Computed values

Task: estimate the RPBE on rescaled r2SCAN geometries result for a free-standing wire, 1.21 nm across and running along [110], of titanium nitride [Fm3̄m, no. 225] (36 atoms per repeat, as Ti18N18) (remark: not checked against measurements).
Answer: E − E_bulk per atom at 0 K 0.436 eV atom⁻¹ and effective surface energy γ_eff at 0 K (excess energy per nominal area) 2.18 J/m²

Q: What does rev-vdW-DF2 give for the reaction W(N(CH3)2)2* + H* → W(N(CH3)2)* + HN(CH3)2* on W(110) (remark: this method missed its lab check; no saddle was found on the path)?
A: The energy barrier of the proposed pathway from the isolated adsorbed reactants is 2.10 eV.

Task: estimate the RPBE//rev-vdW-DF2 result for Ir(c-CH₂CHCHCHCHCH)* → Ir* + c-CH₂CHCHCHCHCH* on Ir(211) (remark: this method puts whole depositions too far uphill).
Answer: reaction energy with each species adsorbed separately 0.01 eV

Q: What does harmonic transition-state theory on rev-vdW-DF2 give for bond cleavage in Ta(NH₂)Cl₃* yielding Ta(NH₂)Cl₂* + Cl* on ε-TaN(101̄1) terminated by N atoms (remark: this method missed its lab check on barriers; no saddle was found on the path)?
A: The 200 °C forward rate constant, log10(k/s⁻¹) is 13.0, the 300 °C forward rate constant, log10(k/s⁻¹) is 13.1, the 400 °C forward rate constant, log10(k/s⁻¹) is 13.1 and the log10 k_b (s⁻¹ per site, unit coverages) at 300 °C is 7.6.